formula  space group  theory  remark  result
Al2 Pd5  Ibam  r2SCAN  -  electric field gradient Vzz at Al -1.13 ×10²¹ V/m²; EFG asymmetry (Al) 0.70; magnitude of CQ(Al) 4.01 MHz; highest NQR transition frequency for Al 1.11 MHz
Be2 Cl6 Cs1 Ga1  C2/c  r2SCAN+rVV10  -  average Bader volume of Cs 38.1 Å³; average Bader volume of Be 2.1 Å³; average Bader volume of Ga 24.1 Å³; average Bader volume of Cl 35.1 Å³
Ge1 Mn1 O2  P2₁  r2SCAN+U+rVV10  elastically unstable  elastic stiffness constant C11 178 GPa; elastic stiffness constant C12 23.6 GPa; elastic stiffness constant C13 14.3 GPa; elastic stiffness constant C22 120 GPa; elastic stiffness constant C23 26.5 GPa; elastic stiffness constant C33 80.4 GPa
Cs4(HSeO4)2(H3AsO4)(SeO4)  P21  r2SCAN  -  electron effective mass mn* (density of states) 0.60 mₑ; effective density of states at the conduction band edge at 300 K 1.2e+19 per cm³; energy separation between the two lowest conduction bands 0.49 eV; valence band DOS mass 22 mₑ; NV (300 K) 2.5e+21 per cm³; VB1–VB2 splitting 0.00 eV
Tl3PmTb2S6  C2/m  r2SCAN+rVV10  -  electron band mass 0.91 mₑ
O6 Pu1 Rb3 Y2  C2/m  r2SCAN shifted to the HSE06 gap  -  long-wavelength refractive index 1.88; ion-clamped dielectric constant 3.55; refractive index at 589 nm 1.95; optical anisotropy Δn in the long-wavelength limit 0.095; birefringence at a wavelength of 589 nm 0.112; direct absorption edge (α = 1 μm⁻¹) 2.57 eV
Cl6 Ga1 V2  C2/m  r2SCAN+U+rVV10  -  theoretical band gap 0.72 eV
FrAuNpTe3  Cmcm  r2SCAN+rVV10  -  electron effective mass along [100] 2.7 mₑ; me*[001] 5.3 mₑ; electron effective mass along [010] 13 mₑ
In2 S3  Imm2  r2SCAN+rVV10  -  hole effective mass along the a axis 0.51 mₑ; c-axis hole effective mass 2.7 mₑ; hole effective mass along b 9.2 mₑ
F9 Pb1 Tl3 Zn2  P-3m1  r2SCAN  -  electric field gradient Vzz at Pb -11.7 ×10²¹ V/m²; EFG asymmetry (Pb) 0.00; electric field gradient Vzz at Zn 0.77 ×10²¹ V/m²; EFG asymmetry (Zn) 0.00; magnitude of CQ(Zn) 2.26 MHz; highest NQR transition frequency for Zn 0.679 MHz
Ir3 Mg1  Cmmm  r2SCAN  -  worst-axis ρ0λ 8.10 ×10⁻¹⁶ Ω m²
Ni3 Ru1 V2  Cmmm  r2SCAN  -  magnitude of CQ(Ru) 55.2 MHz; highest NQR transition frequency for Ru 16.5 MHz
Pt6CuGa  P4/mmm  r2SCAN  -  atomic volume 14.7 Å^3/atom
Nb1 Pd9 Zr2  P4/mmm  r2SCAN  -  atomic volume 15.8 Å^3/atom
C₁₄H₈N₂S₂  P2₁/c  r2SCAN+rVV10  -  modulus of rigidity 6.4 GPa; Young's modulus (Y) 16.5 GPa; Poisson's ratio (μ) 0.30; mass density 1.61 g/cc; bulk modulus 13.1 GPa; elastic anisotropy index Aᵁ 3.9
Mn1 Ni2 O6 Sn1  R3  r2SCAN+U shifted to the HSE06 gap  -  theoretical optical absorption onset relative to Eg 0.22 eV; direct absorption edge (α = 10 μm⁻¹) 2.76 eV; direct optical absorption coefficient α at λ = 589 nm 0.00 per μm; photovoltaic efficiency limit of a 0.5 μm film from direct optical transitions 9.5 %
Ba2IrN  P4/mmm  r2SCAN+rVV10  -  magnitude of CQ(N) 1.96 MHz; highest NQR transition frequency for N 1.47 MHz
Ca3 Pu1 S4  P4/mmm  r2SCAN  -  calcium 3d density of states at the Fermi energy per eV per calcium atom 0.057; plutonium 6d density of states at the Fermi energy per eV per plutonium atom 0.22; plutonium 5f density of states at the Fermi energy per eV per plutonium atom 1.12; sulfur 3p density of states at the Fermi energy per eV per sulfur atom 0.012
Cr3MnPd12  P4/mmm  r2SCAN  -  theoretical band gap 0.00 eV
Au1 Bi4 Pd1  P2₁/c  r2SCAN+rVV10  -  palladium 4d occupation number per atom 9.3; band center ε_4d − EF of occupied Pd states -3.46 eV; gold 5d occupation number per atom 9.6; band center ε_5d − EF of occupied Au states -5.11 eV; bismuth 6s occupation number per atom 1.9; band center ε_6s − EF of occupied Bi states -10.99 eV
Bi3 La1 Te6  P2₁/m  r2SCAN+rVV10  -  theoretical V(∂Eg^dir/∂V) -0.01 eV; bulk modulus 32.1 GPa
Bi2 Ce1 Cu2 O4 S2  I4/mmm  r2SCAN  -  average Bader charge of Ce 2.37 e; average Bader charge of Bi 1.85 e; average Bader charge of Cu 0.50 e; average Bader charge of O -1.26 e; average Bader charge of S -1.02 e
Ag1 Au1 Hf1 Mg1  F-43m  r2SCAN  -  hafnium 5d density of states at the Fermi energy per eV per hafnium atom 1.08; silver 4d density of states at the Fermi energy per eV per silver atom 0.077; gold 5d density of states at the Fermi energy per eV per gold atom 0.090
O1 Pa1 S1  P4/nmm  r2SCAN  -  valence-band hole effective mass within the ab plane 3.3 mₑ; c-axis hole effective mass 8.4 mₑ